Sc5Pd2As (Fmmm), neutral As-on-Pd antisite, 32-atom cell
functional: HSE06 hybrid DFT
D(E) averaged from about 0.4 eV below to about 0.4 eV above EF: 0.590 states/eV per atom

NbPd2Al3 (P4/mmm), V substituting for Nb, 1 in 4
functional: HSE06 hybrid DFT
D(E) averaged from about 0.4 eV below to about 0.4 eV above EF: 0.282 states/eV per atom

trigonal TaHf4Se5Te5 (P3m1), neutral F interstitial, 45-atom simulation cell
functional: rVV10
remark: doubtful: the cells may differ in a second way, such as a distortion that only some of them made, so their differences needn't come from the stated change
D(E) averaged from about 0.4 eV below to about 0.4 eV above EF: 0.298 states/eV per atom

Zr2Pd9Ga (P4/mmm), Ta substituting for Zr, 1 in 4
functional: optB88-vdW
D(E) averaged from about 0.4 eV below to about 0.4 eV above EF: 0.179 states/eV per atom

rhombohedral Ti3Al4C6 (R-3m), neutral Al-on-Ti antisite (site 1 of 2), 52-atom simulation cell
functional: r2SCAN meta-GGA
D(E) averaged from about 0.4 eV below to about 0.4 eV above EF: 0.167 states/eV per atom

YNiCuSi2 (I-4m2), neutral Cu-on-Ni antisite, 25-atom cell
functional: mBEEF
D(E) averaged from about 0.4 eV below to about 0.4 eV above EF: 0.339 states/eV per atom

cubic In2Pt (Fm-3m), Hf dopant on a Pt site, 1 in every 8 substituted
functional: vdW-DF-C09
D(E) averaged from about 0.4 eV below to about 0.4 eV above EF: 0.428 states/eV per atom

T′-CuLa2O4, C dopant on an O site (6-fold site), 1 in every 20 substituted
functional: r2SCAN meta-GGA
D(E) averaged from about 0.4 eV below to about 0.4 eV above EF: 0.207 states/eV per atom